{"formula": "the reaction MoCp(CO)2(NO)* → MoCp(CO)2* + NO* on Mo(321)", "xc": "r2SCAN+rVV10//rev-vdW-DF2", "remark": "the same calculation in rev-vdW-DF2 missed its lab check; it probably has a faster way to split; only an estimate, as no saddle converged", "intrinsic activation energy of the surface step, from the adsorbed reactant [eV]": 0.64, "apparent activation barrier, referenced to the gas-phase reactant [eV]": -6.43}